Formula	Symmetry	Case	Theory	Remark	Result
c-In₂O₃	-	Al-on-In substitution paired with a Si-on-In substitution	DFT-HSE06	-	net spin moment (charge +2) 1 μB; net spin moment (charge +1) 0 μB
antiperovskite Mg₃BiN	-	missing Bi atom	r²SCAN with HSE06 band edges	-	emission width at 300 K (electron capture at charge +2) 0.29 eV
K2ZnSb(SH)S3	P-1	Sb vacancy, in equilibrium with the phases into which the crystal would decompose	r²SCAN with HSE06 band edges	further charges may be stable	formation energy with Fermi level in mid gap 1.56 eV
Ni₅AlTe₂	I4/mmm, tetragonal	-	r²SCAN+rVV10	-	calculated layer band gap 0.00 eV
KNbF₆ (110)	P4₂/mcm, tetragonal	terminated by F over 2 F, from the bulk band edges	DFT-HSE06	-	electron affinity 3.4 eV
Ba₃Sc₄O₉	R3̄m, rhombohedral	-	DFT-r2SCAN	-	nearest neighbours (Sc–O) 2.06 Å; nearest neighbours (Ba–O) 2.68 Å
KSi₂P₃	C2/c, monoclinic	As-on-Si substitution, 8f site at (0.22, 0.44, 0.63)	r²SCAN with HSE06 band edges	-	zero phonon line (hole capture at charge 0) 1.39 eV; relaxation energy (hole capture at charge 0) 0.16 eV; mean phonon energy (hole capture at charge 0) 40 meV; lower bound on the Huang Rhys factor (hole capture at charge 0) 3.9; classical barrier to nonradiative capture (hole capture at charge 0) 2.41 eV; emission peak if radiative (hole capture at charge 0) 1.23 eV
NbW₄Mo₃ (010)	Pmmm, orthorhombic	terminated by NbW₂Mo over W₂Mo₂ and, on the other side, terminated by W₂Mo₂ over NbW₂Mo	DFT-r2SCAN	-	mean surface energy 3.19 J/m²; mean tensile surface stress averaged over directions 3.7 N/m